Simulation summary

HISS predicts that a neutral C vacancy (next to 6 Ti) in TaTi3C4 (space group Pm-3m) (32-atom cell) has a DOS within ~0.4 eV of E_F of 0.190 states/eV per atom.
HISS gives Mo3CP (space group Cmcm) a DOS within ~0.4 eV of E_F of 0.477 states/eV per atom.
DFT (PBEsol) gives Se at the Te position in LaYBiTe (space group R3m) (1 in 7) a DOS within ~0.4 eV of E_F of 0.461 states/eV per atom.
HSE12 predicts that CaTi3Bi4 (space group Fmmm) has a DOS within ~0.4 eV of E_F of 0.256 states/eV per atom.
rev-vdW-DF2 predicts that a neutral C vacancy (site 8 of 8) in ordered Hf0.625Zr0.375C (space group P3m1) (48-atom cell) has a DOS within ~0.4 eV of E_F of 0.228 states/eV per atom.
HSE06 hybrid DFT predicts that a neutral Ti vacancy (site 3 of 3) in ordered Zr0.5Ti1.5CS (space group P3m1) (32-atom cell) has a DOS within ~0.4 eV of E_F of 0.245 states/eV per atom.
BEEF-vdW predicts that Co2AgCu (space group I4/mmm) has a DOS within ~0.4 eV of E_F of 1.074 states/eV per atom, an electron spin polarization in an energy window around E_F of -73.99 % and a maximum site-projected spin moment of 1.716 μB.
r2SCAN meta-GGA predicts that Br substituting for Te (site 3 of 3) in a sheet of HfZr2Se3Te3 (1 in 9) (remark: doubtful) has a DOS within ~0.4 eV of E_F of 0.249 states/eV per atom.
DFT (PBEsol) gives Zr at the Al position in Co2AlSi2 (space group P-3m1) (1 in 9) a DOS within ~0.4 eV of E_F of 0.319 states/eV per atom.
DFT (PBEsol) gives Ge at the Sb position in skutterudite SrRu4Sb12 (1 in 24) a DOS within ~0.4 eV of E_F of 0.553 states/eV per atom.
r2SCAN meta-GGA gives ordered Ta0.375Nb0.625As0.375P0.625 (space group P1) a DOS within ~0.4 eV of E_F of 0.201 states/eV per atom.
HSE12 predicts that Pt5NiAl9 (space group P3m1) has a DOS within ~0.4 eV of E_F of 0.157 states/eV per atom.
HSE06 hybrid DFT gives Sc at the W position in beta-tungsten diphosphide (1 in 12) a DOS within ~0.4 eV of E_F of 0.157 states/eV per atom.
r²SCAN+rVV10 gives Ir2Si (space group Pnma) a DOS within ~0.4 eV of E_F of 0.442 states/eV per atom.
DFT-LDA predicts that TiRh8 (space group I4/mmm) has a DOS within ~0.4 eV of E_F of 1.270 states/eV per atom.
r2SCAN meta-GGA gives LuScMn3FeC4 (space group C2) a DOS within ~0.4 eV of E_F of 0.547 states/eV per atom and an E_mix (ref. LuScMn4C4 and LuScFe4C4, both F222) of -7.332 meV atom⁻¹.
r²SCAN+rVV10 predicts that a neutral Br self-interstitial in ruthenium tribromide (space group P63/mcm) (24-atom cell) has a DOS within ~0.4 eV of E_F of 0.571 states/eV per atom.
TPSS gives CaGeN (space group P4/nmm) a DOS within ~0.4 eV of E_F of 0.169 states/eV per atom.
HSE06 hybrid DFT gives ordered Sn0.25Si0.25Ge0.5 (space group P3m1) a DOS within ~0.4 eV of E_F of 0.142 states/eV per atom.
DFT (PBEsol) gives Zn substituting for Ag in Pt2AgB (space group P21/m) (1 in 8) a DOS within ~0.4 eV of E_F of 0.257 states/eV per atom.
DFT-LDA predicts that 6R-tantalum disulphide has a DOS within ~0.4 eV of E_F of 0.524 states/eV per atom.
HSE06 hybrid DFT gives a neutral Zr vacancy in ZrPd2Sb (space group P63/mmc) (32-atom cell) a DOS within ~0.4 eV of E_F of 0.464 states/eV per atom.
HSE06 hybrid DFT gives Zn at the Pd position in CaMgPd2Si2 (space group P-3m1) (1 in 18) a DOS within ~0.4 eV of E_F of 0.339 states/eV per atom.
DFT (PBEsol) gives Fe2Pt5Pd5 (space group C2/m) a DOS within ~0.4 eV of E_F of 0.983 states/eV per atom, an electron spin polarization in an energy window around E_F of -10.15 % and a maximum site-projected spin moment of 3.239 μB.
DFT (PBEsol) predicts that P substituting for As (site 2 of 3) in InAl5N3As3 (space group Cm) (1 in 9) has a DOS within ~0.4 eV of E_F of 0.071 states/eV per atom.
DFT (PBEsol) predicts that In4Sb3Se (space group I-42m) has a DOS within ~0.4 eV of E_F of 0.300 states/eV per atom.
r2SCAN meta-GGA predicts that Cu at the Ni position (11-fold site) in MnNi5P (space group P4/mmm) (1 in 20) has a DOS within ~0.4 eV of E_F of 0.558 states/eV per atom, an electron spin polarization in an energy window around E_F of 8.60 %, a total magnetization of the cell of 18.26 μB and a maximum site-projected spin moment of 3.811 μB.
rVV10 gives HfTiSe2Te2 (space group P-3m1) a DOS within ~0.4 eV of E_F of 0.519 states/eV per atom.
mBEEF gives SrCa2YSe4 (space group P2/m) a DOS within ~0.4 eV of E_F of 0.275 states/eV per atom.
AM05 predicts that a neutral Zn vacancy (site 3 of 3) in CaZn11 (space group I41/amd) (24-atom cell) has a DOS within ~0.4 eV of E_F of 0.245 states/eV per atom.
r2SCAN meta-GGA predicts that Pb at the Pd position (site 1 of 2) in TiAl3-type VPd3 (1 in 24) has a DOS within ~0.4 eV of E_F of 0.833 states/eV per atom, an electron spin polarization in an energy window around E_F of 38.64 %, a total magnetization of the cell of 12.07 μB and a maximum site-projected spin moment of 1.745 μB.
SCAN gives NiAs-type aluminum monophosphide a DOS within ~0.4 eV of E_F of 0.152 states/eV per atom.